Simulation summary

Q: What does HSE06 give for La on Zr's site next to a vacancy of O in monoclinic ZrO2 [P21/c] (in its lowest form at each charge) (remark: not checked against measurements)?
A: The trace of the relaxation volume tensor for q = +1, E_F at the VBM is 8.4 Å^3, the ΔV_rel (q = +1, E_F = E_C) is 7.8 Å^3, the slope of defect formation energy vs. (001) biaxial tensile strain, charge state +1, Fermi level at VBM is -101 meV/% and the strain coefficient of the formation energy for uniaxial stress along [100], tension positive, charge state q = +1, E_F = VBM is -6 meV/%.

Task: estimate the DD-r²SCAN result for Ti on Al's site next to Zn on Al's site in wurtzite AlN [P63mc] (in its lowest form at each charge) (remark: not checked against measurements).
Answer: trace of the relaxation volume tensor for q = -1, E_F at the VBM 8.8 Å^3, ΔV_rel (q = -1, E_F = E_C) 1.8 Å^3, slope of defect formation energy vs. (001) biaxial tensile strain, charge state -1, Fermi level at VBM -353 meV/%, dE_f/dε for uniaxial stress ∥ [100] (ε > 0 in tension, q = -1, E_F = E_VBM, min. over orientations) -128 meV/% and max. dE_f/dε over orientations (uniaxial stress ∥ [100], tensile ε > 0, q = -1, E_F = E_VBM) -120 meV/%

Q: What does HSE06 give for the complex formed by a vacant Hf site and Si on the Hf site in HfSiO4 [I4_1/amd] (most stable geometry for each charge state) (remark: not checked against measurements)?
A: The trace of the relaxation volume tensor for q = -1, E_F at the VBM is 7.4 Å^3 and the ΔV_rel (q = -1, E_F = E_C) is 3.4 Å^3.

Task: estimate the HSE06 result for the complex formed by a K interstitial and Sn on the Si site in α-quartz SiO2 [P3_221] (most stable geometry for each charge state) (remark: depends on the cell's size; not checked against measurements).
Answer: trace of the relaxation volume tensor for q = +1, E_F at the VBM 39.8 Å^3, ΔV_rel (q = +1, E_F = E_C) 56.7 Å^3, slope of defect formation energy vs. (001) biaxial tensile strain, charge state +1, Fermi level at VBM -152 meV/%, dE_f/dε for uniaxial stress ∥ [100] (ε > 0 in tension, q = +1, E_F = E_VBM, min. over orientations) -101 meV/% and max. dE_f/dε over orientations (uniaxial stress ∥ [100], tensile ε > 0, q = +1, E_F = E_VBM) -30 meV/%

Task: estimate the r²SCAN result for the complex formed by Si on the Ga site and Fe on the Ga site in beta-Ga2O3 (most stable geometry for each charge state) (remark: not checked against measurements).
Answer: trace of the relaxation volume tensor for q = +1, E_F at the VBM -2.8 Å^3 and ΔV_rel (q = +1, E_F = E_C) 4.4 Å^3

Q: What does DD-r²SCAN give for the complex formed by Y on the Hf site and C on the O site in polar orthorhombic HfO2 [Pca2_1] (most stable geometry for each charge state) (remark: not checked against measurements)?
A: The trace of the relaxation volume tensor for q = +1, E_F at the VBM is 10.7 Å^3, the ΔV_rel (q = +1, E_F = E_C) is 12.5 Å^3, the slope of defect formation energy vs. (001) biaxial tensile strain, charge state +1, Fermi level at VBM is -258 meV/% and the strain coefficient of the formation energy for uniaxial stress along [100], tension positive, charge state q = +1, E_F = VBM is -12 meV/%.

Q: What does HSE06 give for Sn on the Cd site in sphalerite-type CdTe (most stable geometry for each charge state) (remark: not checked against measurements)?
A: The Ω_rel at q = 0 is 20.5 Å^3, the strain derivative of the formation energy in charge state 0 under tensile biaxial strain in the (001) plane is -36 meV/% and the strain derivative of the defect formation energy under uniaxial tension along [110], charge state 0 is -18 meV/%.

Q: What does r²SCAN give for interstitial C diffusion in IrO2 [P4_2/mnm] (C substitutional on an O site by kick-out in the ground state, highest saddle of 3D migration, C coordinated by 3 O) (remark: rough, from a coarse k-mesh)?
A: The Ω_rel is 10.6 Å^3.

Q: What does HSE06 give for Mg on Si's site next to vanadium (V, which isn't a vacancy) on Si's site in 4H-SiC [P63mc] (in its lowest form at each charge) (remark: not checked against measurements)?
A: The trace of the relaxation volume tensor for q = -1, E_F at the VBM is 9.5 Å^3, the ΔV_rel (q = -1, E_F = E_C) is 9.1 Å^3, the slope of defect formation energy vs. (001) biaxial tensile strain, charge state -1, Fermi level at VBM is -264 meV/%, the dE_f/dε for uniaxial stress ∥ [100] (ε > 0 in tension, q = -1, E_F = E_VBM, min. over orientations) is -107 meV/% and the max. dE_f/dε over orientations (uniaxial stress ∥ [100], tensile ε > 0, q = -1, E_F = E_VBM) is -103 meV/%.

Task: estimate the HSEsol result for the complex formed by Y on the Zr site and P on the Si site in ZrSiO4 [I4_1/amd] (most stable geometry for each charge state) (remark: not checked against measurements).
Answer: trace of the relaxation volume tensor for q = +1, E_F at the VBM 6.6 Å^3 and ΔV_rel (q = +1, E_F = E_C) 10.6 Å^3

Q: What does HSE06 give for Be on Ga's site next to Zn on Ga's site in wurtzite GaN [P63mc] (in its lowest form at each charge) (remark: not checked against measurements)?
A: The trace of the relaxation volume tensor for q = -1, E_F at the VBM is -4.3 Å^3, the ΔV_rel (q = -1, E_F = E_C) is -10.4 Å^3, the slope of defect formation energy vs. (001) biaxial tensile strain, charge state -1, Fermi level at VBM is 119 meV/%, the dE_f/dε for uniaxial stress ∥ [100] (ε > 0 in tension, q = -1, E_F = E_VBM, min. over orientations) is 22 meV/% and the max. dE_f/dε over orientations (uniaxial stress ∥ [100], tensile ε > 0, q = -1, E_F = E_VBM) is 50 meV/%.

Task: estimate the HSE06 result for Zn on Al's site in rhombohedral LaAlO3 [R-3c] (in its lowest form at each charge) (remark: rough, as the host's stress is far from linear; not checked against measurements).
Answer: Ω_rel at q = 0 9.1 Å^3

Task: estimate the r²SCAN result for interstitial Be in anatase TiO2 [I41/amd] (in the lowest form on its migration path) (remark: not checked against measurements).
Answer: trace of the relaxation volume tensor for q = +2, E_F at the VBM 5.0 Å^3 and ΔV_rel (q = +2, E_F = E_C) 3.9 Å^3

Q: What does HSE06 give for Sn on the In site in zinc-blende InP (most stable geometry for each charge state)?
A: The trace of the relaxation volume tensor for q = +1, E_F at the VBM is 1.4 Å^3, the ΔV_rel (q = +1, E_F = E_C) is 15.6 Å^3, the slope of defect formation energy vs. (001) biaxial tensile strain, charge state +1, Fermi level at VBM is -6 meV/% and the strain coefficient of the formation energy for uniaxial stress along [110], tension positive, charge state q = +1, E_F = VBM is -3 meV/%.

Q: What does r²SCAN give for interstitial C next to a vacancy of Al in Al2Ti [Cmmm] (vacancy on the 2d Al site, in a hole beside the vacant site, with the a axis shorter than b) (remark: probably only metastable against splitting into two defects)?
A: The point-defect relaxation volume from a 216-site supercell calculation is 3.9 Å^3, the separation between the defect atom and its nearest Al neighbour is 1.95 Å, the d(C–vac) is 2.02 Å and the Q_Bader(C), defect atom is -2.87 e.

Task: estimate the r²SCAN result for a Cl interstitial in sphalerite (ZnS) (in the lowest-lying minimum on its diffusion path) (remark: not checked against measurements).
Answer: trace of the relaxation volume tensor for q = -1, E_F at the VBM 27.3 Å^3 and ΔV_rel (q = -1, E_F = E_C) 18.0 Å^3

Q: What does DD-r²SCAN give for Te on P's site next to a vacancy of P in zinc-blende GaP [F-43m] (in its lowest form at each charge) (remark: not checked against measurements)?
A: The trace of the relaxation volume tensor for q = +2, E_F at the VBM is 11.7 Å^3, the ΔV_rel (q = +2, E_F = E_C) is 6.0 Å^3, the biaxial strain coefficient of the defect formation energy ((001) plane, tensile positive), lowest value over all orientations, charge state +2, Fermi energy at the valence-band edge is -102 meV/%, the biaxial strain coefficient of the defect formation energy ((001) plane, tensile positive), highest value over all orientations, charge state +2, Fermi energy at the valence-band edge is -25 meV/%, the dE_f/dε for uniaxial stress ∥ [110] (ε > 0 in tension, q = +2, E_F = E_VBM, min. over orientations) is -64 meV/% and the max. dE_f/dε over orientations (uniaxial stress ∥ [110], tensile ε > 0, q = +2, E_F = E_VBM) is 40 meV/%.

Task: estimate the HSE06 result for the complex formed by P on the Ge site and Hf on the Ge site in alpha-quartz GeO2 [P3_121] (most stable geometry for each charge state) (remark: not checked against measurements).
Answer: trace of the relaxation volume tensor for q = +1, E_F at the VBM 8.7 Å^3, ΔV_rel (q = +1, E_F = E_C) 17.7 Å^3, slope of defect formation energy vs. (001) biaxial tensile strain, charge state +1, Fermi level at VBM -28 meV/%, dE_f/dε for uniaxial stress ∥ [100] (ε > 0 in tension, q = +1, E_F = E_VBM, min. over orientations) -38 meV/% and max. dE_f/dε over orientations (uniaxial stress ∥ [100], tensile ε > 0, q = +1, E_F = E_VBM) 37 meV/%

Task: estimate the HSE06 result for the complex formed by a vacant N site and C on the N site in c-BN (in the lowest-lying minimum on its diffusion path) (remark: not checked against measurements).
Answer: Ω_rel at q = 0 0.8 Å^3

Q: What does r²SCAN give for the complex formed by N on the O site and Ge on the La site in hexagonal La2O3 [P-3m1] (most stable geometry for each charge state) (remark: not checked against measurements)?
A: The Ω_rel at q = 0 is -1.3 Å^3, the strain derivative of the formation energy in charge state 0 under tensile biaxial strain in the (001) plane is 168 meV/% and the strain derivative of the defect formation energy under uniaxial tension along [100], charge state 0 is 32 meV/%.

Q: What does HSEsol give for the complex formed by Mg on the In site and Hf on the In site in c-In2O3 (most stable geometry for each charge state) (remark: not checked against measurements)?
A: The Ω_rel at q = 0 is -5.5 Å^3, the min. slope of formation energy vs. (001) biaxial tensile strain across orientational variants of the defect, charge 0 is 57 meV/%, the largest (most positive or least negative) strain derivative of the formation energy among defect orientations, (001) biaxial tension, q = 0 is 67 meV/%, the lowest slope of formation energy vs. tensile strain among defect orientations, uniaxial stress along [110], charge 0 is 15 meV/% and the dE_f/dε for uniaxial stress ∥ [110] (ε > 0 in tension, q = 0, max. over orientations) is 27 meV/%.

Q: What does r²SCAN give for B on Si's site next to C on N's site in Si2N2O [Cmc21] (in its lowest form at each charge) (remark: not checked against measurements)?
A: The trace of the relaxation volume tensor for q = -1, E_F at the VBM is -1.0 Å^3 and the ΔV_rel (q = -1, E_F = E_C) is -11.6 Å^3.

Q: What does HSE06 give for Pt on C's site in C [Fd-3m] (in its lowest form at each charge)?
A: The trace of the relaxation volume tensor for q = -1, E_F at the VBM is 15.0 Å^3, the ΔV_rel (q = -1, E_F = E_C) is 14.1 Å^3, the slope of defect formation energy vs. (001) biaxial tensile strain, charge state -1, Fermi level at VBM is -775 meV/% and the strain coefficient of the formation energy for uniaxial stress along [110], tension positive, charge state q = -1, E_F = VBM is -384 meV/%.

Task: estimate the DD-r²SCAN result for the complex formed by Ga on the Sn site and F on the O site in tetragonal rutile SnO2 (most stable geometry for each charge state) (remark: not checked against measurements).
Answer: trace of the relaxation volume tensor for q = +1, E_F at the VBM -2.6 Å^3 and ΔV_rel (q = +1, E_F = E_C) 6.0 Å^3

Q: What does PBEsol give for the complex formed by a single vacancy and an Ag substitutional in fcc Ni (in the lowest-lying minimum on its diffusion path) (remark: the same calculation in RPBE missed its lab check)?
A: The Ω_rel is 2.4 Å^3.

Q: What does PBEsol give for a Mn interstitial in cubic Y2O3 [Ia-3] (in the lowest-lying minimum on its diffusion path) (remark: a rival form or path lies close; not checked against measurements)?
A: The trace of the relaxation volume tensor for q = +2, E_F at the VBM is 11.8 Å^3 and the ΔV_rel (q = +2, E_F = E_C) is 20.0 Å^3.

Q: What does r²SCAN give for a Be interstitial in theta-Al2O3 (in the lowest-lying minimum on its diffusion path) (remark: a rival form or path lies close; not checked against measurements)?
A: The trace of the relaxation volume tensor for q = +2, E_F at the VBM is 5.5 Å^3 and the ΔV_rel (q = +2, E_F = E_C) is 19.9 Å^3.

Task: estimate the r²SCAN result for the complex formed by a H interstitial and a Si substitutional in Ge-I (most stable geometry for each charge state).
Answer: trace of the relaxation volume tensor for q = +1, E_F at the VBM 9.6 Å^3, ΔV_rel (q = +1, E_F = E_C) 17.1 Å^3, slope of defect formation energy vs. (001) biaxial tensile strain, charge state +1, Fermi level at VBM -56 meV/%, dE_f/dε for uniaxial stress ∥ [110] (ε > 0 in tension, q = +1, E_F = E_VBM, min. over orientations) -43 meV/% and max. dE_f/dε over orientations (uniaxial stress ∥ [110], tensile ε > 0, q = +1, E_F = E_VBM) -12 meV/%

Task: estimate the r²SCAN result for B on Be's site next to interstitial H in wurtzite BeO [P63mc] (in its lowest form at each charge) (remark: not checked against measurements).
Answer: Ω_rel at q = 0 4.3 Å^3, strain derivative of the formation energy in charge state 0 under tensile biaxial strain in the (001) plane -108 meV/%, lowest slope of formation energy vs. tensile strain among defect orientations, uniaxial stress along [100], charge 0 -64 meV/% and dE_f/dε for uniaxial stress ∥ [100] (ε > 0 in tension, q = 0, max. over orientations) 5 meV/%

Task: estimate the HSEsol result for the complex formed by Sc on the Hf site and F on the O site in ordered Hf0.5Zr0.5O2 [Pc] (chemically ordered alloy, most stable configuration at every charge state) (remark: not checked against measurements).
Answer: trace of the relaxation volume tensor for q = -1, E_F at the VBM 3.2 Å^3 and ΔV_rel (q = -1, E_F = E_C) 0.9 Å^3

Task: estimate the r²SCAN result for a He interstitial in TiAl3 [I4/mmm] (lowest-energy site, He coordinated by 1 Ti and 4 Al) (remark: rough, from a coarse k-mesh).
Answer: Ω_rel 7.3 Å^3

Q: What does r²SCAN give for the complex formed by a Si self-interstitial and an Au substitutional in diamond cubic Si [Fd-3m] (most stable geometry for each charge state)?
A: The trace of the relaxation volume tensor for q = -1, E_F at the VBM is 14.0 Å^3, the ΔV_rel (q = -1, E_F = E_C) is 16.8 Å^3, the slope of defect formation energy vs. (001) biaxial tensile strain, charge state -1, Fermi level at VBM is -107 meV/%, the dE_f/dε for uniaxial stress ∥ [110] (ε > 0 in tension, q = -1, E_F = E_VBM, min. over orientations) is -87 meV/% and the max. dE_f/dε over orientations (uniaxial stress ∥ [110], tensile ε > 0, q = -1, E_F = E_VBM) is -13 meV/%.